Computed values

[r²SCAN] orthorhombic SrNb6O16 (#38), (010)-oriented surface, terminated by Nb2O2 over O: E_surf = 1.17 J m⁻²
[r²SCAN] AgCd2GaS4 (Pmn21), (010) surface, ending in Cd2S2 over GaS: E_surf = 0.40 J m⁻²